Calculated properties

Sc2InAlN4 (space group Cmmm, no. 65) by PBEsol → lowest optical phonon at the zone centre (negative if imaginary) 137.2 cm⁻¹
W2GaC (space group R3m, no. 160), at the lattice parameters of V2GaC by MACE-MPA-0 (machine-learned potential) → lowest optical phonon at the zone centre (negative if imaginary) 138.3 cm⁻¹
AgTlGeF6 (space group P312, no. 149) by r2SCAN → lowest optical phonon at the zone centre (negative if imaginary) -25.31 cm⁻¹
GdYIr3Ga (space group R3m, no. 160) by PET-OMat-S (machine-learned potential) → lowest optical phonon at the zone centre (negative if imaginary) 54.47 cm⁻¹